DFT results

compound  symmetry  case  method  calculated width of the largest electronic gap close to E_F [eV]  calculated energy gap between occupied and unoccupied states [eV]
Cd3Hg2Se2Te3  Cm, #8  neutral Se monovacancy (VSe) (next to 1 Cd and 3 Hg), 30-atom supercell  TPSSh  1.347  1.347
Pb2SnSe2Te  P3m1, #156  neutral Se-on-Te antisite defect (SeTe), 24-atom supercell  HSE  0.538  0.538